Computed values

Ca1 Ga3 in Pm3̄m by MACE-MPA-0 (machine-learned potential) (remark: without LO-TO splitting) → ω_max(Γ) 219 cm^-1
Ag3 F7 Zr1 in Cm by PBEsol → static dielectric constant κ 13.3
Ag5 Al1 in P4/mmm, -1.5% uniaxial deformation along [100] by HSE06 (remark: without LO-TO splitting) → ω_max(Γ) 234 cm^-1
Mo5NbRh2 in P-4m2 by r²SCAN → cell volume per atom 15.5 Å³/atom
Pt1 Zr2 in Immm by EAM (force field) → elastic Debye temperature θD 201.3 K
MgCd3Te4 in C2/m by PBEsol → cell volume per atom 26.8 Å³/atom
black P in Cmce, +4.5% shear strain between [100] and [001] by LDA → lowest optical phonon frequency at Γ (imaginary shown as negative) 105.2 cm^-1
N6 Ta2 V1 Zr3 in P6̄m2 by r²SCAN → crystal density 9.719 g/cc, mean distance to the closest neighbouring atom 2.208 Å, lattice parameter a 3.042 Å, lattice constant c 16.42 Å, average nearest-neighbor distance at the 6-coordinate Zr site 2.261 Å
C1 N1 Si2 Ti4 in P3̄m1 by PET-MAD-S 1.6 (machine-learned potential) → incompressibility 157 GPa
elpasolite Cs₂KCuF₆, (111)-plane biaxial strain: -1.6% by PBEsol → theoretical VBM–CBM gap 1.13 eV
Mg1 Pb1 S1 Se1 in C2/m by r²SCAN (remark: without LO-TO splitting) → ω_max(Γ) 240 cm^-1
TiGeO4 in I-4m2 by HSE06 → theoretical VBM–CBM gap 4.11 eV
NbS (niobium monosulfide) in P6̄m2, (101̄0)-plane biaxial strain: -2% by SevenNet-0 (machine-learned potential) → strain-induced change in total energy 12.80 meV/atom, mean biaxial stress (tension positive) -6.261 GPa
Al4SiGe3P4 in Cm, -2% biaxial strain in the (001) plane by r²SCAN → cell volume per atom 20.6 Å³/atom
Ga1 Pt1 Zn2 in P6₃/mmc by r²SCAN → density of states within about 0.2 eV of the Fermi energy 0.210 states/eV per atom
Al2 Ba3 Mo1 O9 in P3̄m1 by PBEsol → VRH shear modulus G 76.76 GPa, Hill-averaged Young's modulus 197.6 GPa, C11 303.4 GPa, C12 100.1 GPa, C13 64.42 GPa, C33 328.0 GPa
Cu4 Ge2 S1 Se1 Te4 in Cm by HSE06 → E_f -0.21 eV/atom
Al1 F6 Li1 Rb2 in P3̄m1, (112̄0)-plane biaxial strain: -1% by PBEsol → lowest optical phonon frequency at Γ (imaginary shown as negative) 38.95 cm^-1
Mo3 O12 W1 in Pm by HSE06 → mean nearest-neighbour (NN) distance of tungsten for a coordination number of 6 1.943 Å, mean nearest-neighbour (NN) distance of molybdenum for a coordination number of 6 1.940 Å
Cd1 F6 Na1 Rb1 in P312, shear strain of +1.5% between the [112̄0] and [0001] directions by SCAN+rVV10 → density of states within about 0.2 eV of the Fermi energy 1.208 states/eV per atom, strain-induced change in total energy 0.160 meV/atom, σ_shear 0.192 GPa
Ba1 O3 Pd1 in P6₃mc, -2.4% uniaxial deformation along [112̄0] by PBEsol → static dielectric constant κ 14.7
Nb2AlN in R-3m by PBEsol → resistivity ρ at 300 K 77.2 μΩ·cm
Ga4 Sb2 Se1 Sn1 in I4̄2m by HSE06 → theoretical lowest direct band-gap energy E_dir 0.594 eV
Hf1 Ni1 Pt1 Zn1 in F4̄3m, (111)-plane biaxial strain: +2% by LDA → cell volume per atom 14.8 Å³/atom